Calculated properties

At the DFT (LDA) level, a freestanding sheet of monoclinic In2Bi2As3Br3 (space group Cm, #8) (1 layer) (remark: doubtful) shows an EA of 4.96 eV.
According to DFT-r2SCAN, the (10-10) trigonal AgKBr2 surface (space group P-3m1, #164) (3.7 Å film) has an EA of 2.70 eV.
According to DFT-PBE, the (100) surface of GeSi3 (space group P2/m) (6.4 Å film, hydrogen-capped) has an EA of 3.51 eV.
At the DFT-PBE level, a sheet of Hf2ZrS6 (space group C2/m) (2 layers) shows an EA of 5.33 eV.
At the DFT-PBEsol level, the (11-20) wurtzite cadmium(II) selenide surface (4.3 Å film) shows an EA of 3.74 eV. When CdSe (P63mc) is measured, the electron affinity is 4.95 eV (approximate value).
At the DFT-PBE level, the (10-10) 2H-carborundum surface (10.6 Å film, hydrogen-capped) shows an EA of 2.27 eV.
According to DFT-PBEsol, the (11-20) trigonal ordered Ga0.5Al0.5As surface (space group P3m1, #156) (6.0 Å film) has an EA of 4.55 eV.
At the DFT-PBEsol level, the (100) orthorhombic ordered Mg0.2Zn0.8S surface (space group Imm2, #44) (7.6 Å film) shows an EA of 3.51 eV.
At the r2SCAN+D3(BJ) level, a freestanding sheet of trigonal ordered InSe0.5S0.5 (space group P-3m1, #164) (1 layer) (remark: doubtful) shows an EA of 4.26 eV.
According to DFT-PBEsol, the (010) surface of InGa2As3 (space group Imm2) (12.5 Å film) has an EA of 4.13 eV.
At the DFT-r2SCAN level, a (0001) slab of rhombohedral Sc2O3 (scandium sesquioxide) (space group R-3c, #167) (9.6 Å film) shows an EA of 3.78 eV.
According to DFT (LDA), a V_W (q = 0) center in a sheet of WS2 (tungsten(IV) sulfide) (36-atom cell) has an EA of 5.65 eV.